Simulation summary

Q: What does LAK + Landauer transport give for bcc Mo Σ23 asymmetric GB (40.5°, (5 -14 3)/(-5 -13 6)) with an interstitial O atom (MLIP stability rank 3/86 (rank 1 most stable), solute coverage 0.66 atoms/nm²) (remark: the same calculation in r2SCAN missed its lab check on pure metals' clean boundaries)?
A: The excess specific resistance relative to the clean boundary is 0.025 fΩ m², the area-normalized resistance is 1.00 fΩ m², the mean reflection coefficient for electrons arriving from the (5 -14 3) grain is 54.4 %, the mean reflection coefficient for electrons arriving from the (-5 -13 6) grain is 53.6 % and the area-normalized Landauer conductance is 0.5395 ×10¹⁵ S/m².

Q: What does r²SCAN + Landauer transport give for intergranular H in hcp Ru (Σ7 (0001) twist boundary) (interstitial, 2.26 solute atoms/nm²) (remark: this method missed its lab check on pure metals' clean boundaries; may not be converged)?
A: The excess specific resistance relative to the clean boundary is 0.014 fΩ m², the area-normalized resistance is 0.641 fΩ m², the average reflection probability R is 51.9 % and the area-normalized Landauer conductance is 0.8107 ×10¹⁵ S/m².

Q: What does r²SCAN + Landauer transport give for Al at the Σ17 (410)[001] symmetric tilt grain boundary in fcc Cu (occupying Cu lattice sites, 1.26 solutes per nm²) (remark: this method missed its lab check on pure metals' clean boundaries; may not be converged)?
A: The excess specific resistance relative to the clean boundary is -0.006 fΩ m², the area-normalized resistance is 0.123 fΩ m², the average reflection probability R is 12.3 % and the area-normalized Landauer conductance is 0.9962 ×10¹⁵ S/m².

Task: estimate the LAK + Landauer transport result for Cl at the Σ9 (221)[1-10] symmetric tilt grain boundary in fcc Rh (substituting for Rh, 2.31 solute atoms per nm²) (remark: the same calculation in r2SCAN missed its lab check on pure metals' clean boundaries; may not be converged).
Answer: excess specific resistance relative to the clean boundary 0.062 fΩ m², area-normalized resistance 0.458 fΩ m², average reflection probability R 51.1 % and area-normalized Landauer conductance 1.114 ×10¹⁵ S/m²